[r2SCAN with HSE06 band edges] Ta2B on a Si(110) substrate (remark: this method failed its lab check): E_c − E_F at the interface = 0.35 eV, E_F − E_v at the interface = 0.77 eV
[r2SCAN+rVV10] Mo(110)/N-ended Ta2N(−12−11) interface: work of separation (WoS) = 4.27 J/m^2, work of adhesion (capped at twice the metal surface energy) = 4.27 J/m^2, contact angle (CA) = 74 °, equilibrium interfacial distance d_0 = 1.48 Å